Simulation summary

α-iron disilicide; HSE06; calculated energy gap: 0.0 eV [observed: FeSi2 (β, Cmce): band gap 0.86 eV (77 K, indirect, optical measurements)]
Hf₂WAl₂Ga (space group C2/m); r2SCAN; formation enthalpy: -0.4 eV atom⁻¹
cubic lanthanum aluminate; LDA (remark: doubtful); reciprocal of the direction-averaged inverse hole effective mass: 0.883 m_e
Y2ScGaC (space group P4/mmm); OFR2; average DOS within approximately ±0.4 eV of the Fermi level: 0.328 states/eV per atom
Sc₂Ru (space group P4/mmm); PET-OMAD-S (machine-learned potential); C44: 35.62 GPa; largest normal-mode wavenumber at the simulation cell's Brillouin-zone center: 297.7 cm^-1; polycrystalline Poisson's ratio ν (Hill average): 0.299; longitudinal wave velocity of the polycrystalline aggregate: 4.812 km s⁻¹; polycrystalline shear wave velocity: 2.577 km s⁻¹; Debye temperature Θ_D from the average sound velocity: 322.6 K
ScAlTe₃ (space group Pmm2), superlattice period 2 + 2; PBEsol; reciprocal of the direction-averaged inverse hole effective mass: 0.587 m_e
YPdAsP (space group P4/nmm); PBEsol+DMFT; largest long-lived d-shell local moment in the paramagnetic state: 0.048 μB; largest equal-time local magnetic moment of any d shell: 0.780 μB; quasiparticle mass enhancement 1/Z: 1.023
WMoRuRh (space group P4mm), superlattice period 3 + 3; PET-OMat-S (machine-learned potential); cell volume per atom: 15 Å^3/atom